Simulation summary

HfTi3O8 (space group Cmmm), +0.75% biaxial strain in the (010) plane; PBE (remark: doubtful); effective mass of electrons 1.08 mₑ
Sr2HfTiO6 (space group Pmm2), +1.5% biaxial strain in the (001) plane; PBEsol; effective mass of electrons 1.25 mₑ
Mg$_{2}$GeSiN$_{4}$ (space group P2$_{1}$, No. 4); revTPSS; effective mass of electrons 0.30 mₑ
AlInN2 (space group Cm), -0.75% biaxial strain in the (001) plane; PBEsol; effective mass of electrons 0.17 mₑ
Mg$_{4}$GeSiO$_{8}$ (space group P3m1, No. 156), under uniaxial strain of +0.8% in the [0001] direction; PBEsol; effective mass of electrons 0.41 mₑ
Al2SbAs (space group R3m); PBEsol; effective mass of electrons 0.10 mₑ
GaAl2AsSb2 (space group Cm); WC; effective mass of electrons 0.18 mₑ
GaB2P3 (space group I-4m2); PBEsol; effective mass of electrons 0.33 mₑ
ilmenite-type LiNbO$_{3}$ (space group R$\bar{3}$, No. 148); r²SCAN; effective mass of electrons 2.49 mₑ
Ga$_{2}$SeS (space group P$\bar{6}$m2, No. 187), -3.6% (0001) biaxial strain; LDA; effective mass of electrons 0.42 mₑ
NaMnF$_{3}$ (space group Pm$\bar{3}$m, No. 221); PBE+U; effective mass of electrons 0.55 mₑ
La$_{2}$GaInO$_{6}$ (space group R$\bar{3}$, No. 148); TPSS; effective mass of electrons 0.54 mₑ
Cs3Ca2Cl7 (space group I4/mmm), on the lattice of Rb3Ca2Cl7; PBEsol (remark: doubtful: the result may have an error that comes from the set-up or the analysis); effective mass of electrons 0.53 mₑ
In$_{3}$GaO$_{6}$ (space group R3, No. 146), -2.4% (11$\bar{2}$0) biaxial strain; PBEsol; effective mass of electrons 0.17 mₑ
Zn$_{2}$SeTe (space group P3m1, No. 156); PBE; effective mass of electrons 0.08 mₑ
SnSi$_{6}$C$_{7}$ (space group R3m, No. 160); r²SCAN; effective mass of electrons 0.44 mₑ
B$_{3}$N$_{2}$P (space group Imm2, No. 44), under uniaxial strain of -0.8% in the [100] direction; GFN1-xTB (tight binding); effective mass of electrons 0.65 mₑ
LaTaO$_{4}$ (space group P$\bar{4}$m2, No. 115), using the LuTaO$_{4}$ cell parameters; PBE (remark: doubtful); effective mass of electrons 0.76 mₑ
ZrSi$_{5}$C$_{6}$ (space group P3m1, No. 156); PBE; effective mass of electrons 0.33 mₑ
double perovskite BiNaCs2I6, +0.75% biaxial strain in the (111) plane; PBE (remark: doubtful); effective mass of electrons 0.33 mₑ
Y$_{2}$Ga$_{3}$N$_{5}$ (space group I4/mmm, No. 139); PBEsol; effective mass of electrons 0.22 mₑ
BeAl$_{2}$P$_{2}$S (space group P$\bar{6}$m2, No. 187); r²SCAN; effective mass of electrons 0.36 mₑ
Si$_{3}$Ge$_{3}$N$_{8}$ (space group Cc, No. 9), shear strain of +3.6% between the [001] and [010] directions; r2SCAN+rVV10; effective mass of electrons 0.38 mₑ
Ga$_{4}$Al$_{2}$P$_{5}$Sb (space group Cm, No. 8), -0.8% (010) biaxial strain; vdW-DF-C09; effective mass of electrons 0.20 mₑ
TiSi$_{3}$O$_{8}$ (space group R3m, No. 160), shear strain of +1.12% between the [0001] and [1$\bar{1}$00] directions; LDA (remark: doubtful: the differences between the cells may be largely numerical noise or rounding); effective mass of electrons 4.34 mₑ
Ga$_{4}$TeSe$_{2}$S (space group Cm, No. 8), -2.4% (001) biaxial strain; PBEsol (remark: doubtful: the gap is so narrow that the bands may be inverted); effective mass of electrons 0.16 mₑ
Rb2PtCl4 (space group P4/mmm); PBE; effective mass of electrons 0.94 mₑ
Zn$_{2}$HfGeO$_{6}$ (space group R3, No. 146); optB86b-vdW; effective mass of electrons 0.30 mₑ
Cu2AlGaO4 (space group P-31m); vdW-DF-C09; effective mass of electrons 0.55 mₑ
HgBe$_{7}$Te$_{8}$ (space group Pm, No. 6); r²SCAN; effective mass of electrons 0.27 mₑ
NaI (space group Fm$\bar{3}$m, No. 225), under uniaxial strain of -1.5% in the [111] direction; PBE; effective mass of electrons 0.26 mₑ
Cs$_{3}$As (space group Fm$\bar{3}$m, No. 225); r²SCAN; effective mass of electrons 0.30 mₑ